We ran DFT-LDA on antimony on the copper site in tetra-auricupride (AuCu) (1 in 16) and found that its average DOS within approximately ±0.4 eV of the Fermi level is 0.304 states/eV per atom.
When ordered KI0.5Br1.5 (C2/m) is calculated with DFT (PBEsol), the E_form is -1.3 eV/atom.
We ran r²SCAN+D3(BJ) on a 2D form of Sn3S4Se2 (C2/m) (1 layer) and found that its hole eff. mass (directional harmonic avg.) is 0.418 m0.
When the NbCoGe(001) surface (Pnma) (3.5 Å film) is calculated with DFT (r2SCAN), the average DOS within approximately ±0.2 eV of the Fermi level is 1.149 states/eV per atom.
We ran r²SCAN+rVV10+SOC on a sheet of LaFAt2 (R3m) (1 layer) (remark: doubtful: it includes the strain energy of another functional's geometry) and found that its E_form is -2.4 eV/atom.
We ran DFT (r2SCAN) on LiLuSeS (P1) (remark: doubtful) and found that its CBM effective mass is 0.43 m0.
When palladium on the rhodium site in La3Ir7Rh2 (C2/m) (1 in 6) is calculated with DFT (PBEsol), the energy of substitution is -0.2 eV.
We ran BEEF-vdW on Pb substituting for Al in chalcopyrite AgAlSe2 (I-42d) (1 in 10) (remark: doubtful: it includes the strain energy of another functional's geometry) and found that its energy of substitution is 2.0 eV.
When RhTeBr (P3m1) is calculated with HISS, the calculated energy band gap is 1.7 eV.
We ran DFT (PBEsol) on cadmium on the yttrium site in Y2Si2O7 (P2_1/m) (1 in 8) and found that its total spin moment ms of the cell is 1 Bohr magnetons and its largest on-site spin moment is 0.140 Bohr magnetons.
We ran AM05 on a neutral C vacancy (next to 1 C) in Si2C (P2/m) (24-atom cell, Si-rich) (remark: doubtful: it includes the strain energy of another functional's geometry) and found that its E_form is 2.8 eV.
We ran PET-OMAD-S+D3(BJ) (machine-learned potential) on ordered Hf0.5Zr0.5S2 (Cm) and found that its V/N is 21 Å³/atom.
When a neutral hydrogen interstitial in CaAu6Zn6 (P6/mmm) (39-atom cell, from the pure elements) is calculated with DFT (r2SCAN), the E_form is 0.6 eV.
We ran DFT-LDA on boron on the aluminum site (site 1 of 3) in GaAl5As6 (C222) (1 in 10) and found that its calculated widest DOS gap near the Fermi level EF is 1.127 eV and its calculated energy of the lowest unoccupied state relative to the highest occupied state is 1.127 eV.
When the Ru5Co3(11-20) surface (P3m1) (4.0 Å film) is calculated with DFT (PBEsol), the average DOS within approximately ±0.2 eV of the Fermi level is 1.320 states/eV per atom, the near-EF spin polarization is -4.38 % and the largest on-site spin moment is 1.799 Bohr magnetons.
When a neutral In-on-La antisite (site 2 of 2) in CaLa3In12 (P4/mmm) (32-atom cell, from the pure elements) is calculated with SOGGA11 (remark: doubtful: it includes the strain energy of another functional's geometry), the E_form is 2.4 eV.
We ran r²SCAN+D4 on a neutral gold vacancy (8-fold site) in Sr2Au3Ga4Bi (P-4m2) (30-atom cell) and found that its average DOS within approximately ±0.4 eV of the Fermi level is 0.337 states/eV per atom.
When Rh substituting for Mo in D019 MoCo3 (P63/mmc) (1 in 6) is calculated with BEEF-vdW (remark: doubtful: it includes the strain energy of another functional's geometry), the energy of substitution is 0.9 eV.
When the Ba3Sr2In4(10-11) surface (P-3m1) (13.8 Å film) is calculated with WC, the work function Φ is 1.2 eV.
When CaRuGa2 (R-3m) is calculated with r²SCAN+SOC, the average DOS within approximately ±0.4 eV of the Fermi level is 0.459 states/eV per atom.
When Cs3MnCl5 (I4/mcm) is calculated with DFT-LDA, the largest on-site spin moment is 4.689 Bohr magnetons.
We ran hybrid DFT (HSE06) on SrCoSi (P4/nmm) and found that its average DOS within approximately ±0.4 eV of the Fermi level is 0.401 states/eV per atom.
When a neutral Sn vacancy in La2SnI2 (P-3m1) (35-atom cell, from the pure elements) is calculated with rVV10 (remark: doubtful), the E_form is 2.7 eV.
We ran DFT (PBEsol) on hafnium on the titanium site (site 2 of 3) in Ti5Al2N3 (R-3m) (1 in 20) and found that its energy of substitution is 0.5 eV.
We ran DFT (r2SCAN) on W5Ag3 (Immm) and found that its V/N is 16 Å³/atom.
When MgCoNi2C (P4/mmm) is calculated with DFT (r2SCAN), the average DOS within approximately ±0.4 eV of the Fermi level is 0.602 states/eV per atom.
We ran AM05 on the YRh2Sn(10-10) surface (P6_3/mmc) (7.7 Å film) and found that its work function Φ is 3.5 eV.
When the Co2GaGe(110) surface (Fm-3m) (4.0 Å film) is calculated with hybrid DFT (HSE06), the calculated energy band gap is 0.0 eV.
We ran hybrid DFT (HSE06) on Ca2Ag3Au5P4 (Pm) and found that its average DOS within approximately ±0.4 eV of the Fermi level is 0.127 states/eV per atom.
When WTiSiC3 (P3m1) is calculated with PET-OMat-S (machine-learned potential), the C44 is 28.93 GPa, the Hill-averaged Poisson ratio is 0.362, the longitudinal sound velocity vl (polycrystalline) is 6.343 km/s, the polycrystalline transverse sound velocity is 2.953 km/s and the Debye temperature derived from elastic moduli is 429.4 K.
We ran OFR2 on a neutral lanthanum vacancy in LaAg6Al2 (P4/mmm) (36-atom cell) and found that its average DOS within approximately ±0.4 eV of the Fermi level is 0.422 states/eV per atom.
We ran DFT (r2SCAN) on the Y2Pt6Si(001) surface (C2/m) (11.7 Å film) and found that its average DOS within approximately ±0.2 eV of the Fermi level is 0.387 states/eV per atom.